Simulation summary

At the r²SCAN level, the (210) surface plane of Ta2Ge (Pnma) shows a vacuum work function of 4.46 eV.
According to r²SCAN, the (11-22) surface of Mn5Ga3 (P63/mcm) has a vacuum work function of 4.28 eV.
According to r2SCAN+rVV10, the (151) surface plane of La3Co2TlSn6 (Cmmm) has a vacuum work function of 3.78 eV.
At the r²SCAN level, the (110) surface of MoIr7 (Fm-3m) shows a vacuum work function of 4.94 eV.